According to r2SCAN+rVV10, one He atom in amorphous Si28B24N54C8H10 cell representing SiBCN with 8 at.% H (at one cell's lowest site, centred 3.25 Å from the nearest atom of the undisturbed glass, closest contact He to N 3.25 Å, at rest) (remark: the glass is a bond-switching model) has a net Bader charge of the helium atom of -0.01 e, a greatest distance moved by any atom of the glass of 0.00 angstrom and a glass strain energy of 0.00 eV.

At the r2SCAN+rVV10 level, one He atom in a-HfSiO4 (at one cell's bottleneck, in a ring of 3 Hf, 2 Si and 5 O atoms, centred 2.01 Å from the nearest atom of the undisturbed glass, closest contact He to O 2.28 Å, at the transition state) (remark: a learned potential made the glass) shows a net Bader charge of the helium atom of -0.03 e, a greatest distance moved by any atom of the glass of 0.28 angstrom and a glass strain energy of 0.13 eV.

At the r2SCAN+rVV10 level, one He atom in a-Nb2O5 (at one cell's lowest site, centred 2.95 Å from the nearest atom of the undisturbed glass, closest contact He to O 2.95 Å, at rest) (remark: a learned potential made the glass) shows a net Bader charge of the helium atom of -0.01 e, a greatest distance moved by any atom of the glass of 0.01 angstrom and a glass strain energy of 0.00 eV.

According to r2SCAN+rVV10, one He atom in a-Al3O3N (at one cell's bottleneck, in a ring of 5 Al, 1 N and 4 O atoms, centred 0.96 Å from the nearest atom of the undisturbed glass, closest contact He to Al 2.10 Å, at the transition state) (remark: a learned potential made the glass; bonds of the glass change) has a net Bader charge of the helium atom of -0.05 e, a greatest distance moved by any atom of the glass of 1.61 angstrom, a glass strain energy of 0.77 eV and a residual E_strain (gas removed) of 0.59 eV.

According to r2SCAN+rVV10, one He atom in porous organosilicate glass (SiCOH) with a CH3:Si ratio of 2:3 (Si27C18O45H54 model) (at one cell's bottleneck, centred 3.19 Å from the nearest atom of the undisturbed glass, closest contact He to H 3.22 Å, at the transition state) (remark: the glass is a bond-switching model) has a net Bader charge of the helium atom of 0.00 e, a greatest distance moved by any atom of the glass of 0.04 angstrom and a glass strain energy of 0.00 eV.

According to r2SCAN+rVV10, one He atom in amorphous ZrSiO4 (at one cell's lowest site, centred 2.71 Å from the nearest atom of the undisturbed glass, closest contact He to O 2.72 Å, at rest) (remark: a learned potential made the glass) has a net Bader charge of the helium atom of -0.02 e, a greatest distance moved by any atom of the glass of 0.02 angstrom and a glass strain energy of 0.00 eV.

At the r2SCAN+rVV10 level, one He atom in organosilicate glass (SiCOH) with CH3/Si = 1/3 (Si30C10O55H30 model) (at one cell's lowest site, centred 2.74 Å from the nearest atom of the undisturbed glass, closest contact He to H 2.76 Å, at rest) (remark: the glass is a bond-switching model) shows a net Bader charge of the helium atom of -0.01 e, a greatest distance moved by any atom of the glass of 0.04 angstrom and a glass strain energy of 0.00 eV.

At the r2SCAN+rVV10 level, one He atom in amorphous GeS2 (at one cell's lowest site, centred 3.74 Å from the nearest atom of the undisturbed glass, closest contact He to S 3.74 Å, at rest) (remark: a learned potential made the glass) shows a net Bader charge of the helium atom of -0.01 e, a greatest distance moved by any atom of the glass of 0.02 angstrom and a glass strain energy of 0.00 eV.

At the r2SCAN+rVV10 level, one He atom in a-Ta2O5 (at one cell's lowest site, centred 2.62 Å from the nearest atom of the undisturbed glass, closest contact He to O 2.65 Å, at rest) (remark: a learned potential made the glass) shows a net Bader charge of the helium atom of -0.01 e, a greatest distance moved by any atom of the glass of 0.03 angstrom and a glass strain energy of 0.00 eV.

According to r2SCAN+rVV10, one He atom in a-SiO2 (at one cell's bottleneck, in a ring of 7 Si and 7 O atoms, centred 2.12 Å from the nearest atom of the undisturbed glass, closest contact He to O 2.35 Å, at the transition state) (remark: a learned potential made the glass) has a net Bader charge of the helium atom of -0.02 e, a greatest distance moved by any atom of the glass of 0.31 angstrom and a glass strain energy of 0.05 eV.

At the r2SCAN+rVV10 level, one He atom in hydrogen-free silicon oxycarbide glass with 9 atomic percent carbon (simulated as Si42C10O64) (at one cell's lowest site, centred 2.97 Å from the nearest atom of the undisturbed glass, closest contacts He to O 2.98 Å and He to O 3.07 Å, at rest) (remark: the glass is a bond-switching model) shows a net Bader charge of the helium atom of -0.01 e, a greatest distance moved by any atom of the glass of 0.01 angstrom and a glass strain energy of 0.00 eV.

According to r2SCAN+rVV10, one He atom in hydrogenated amorphous silicon nitride (SiN:H) with 20% H (modelled as Si44N62H26) (at one cell's lowest site, centred 2.18 Å from the nearest atom of the undisturbed glass, closest contact He to H 2.25 Å, at rest) (remark: the glass is a bond-switching model) has a net Bader charge of the helium atom of -0.02 e, a greatest distance moved by any atom of the glass of 0.08 angstrom and a glass strain energy of 0.01 eV.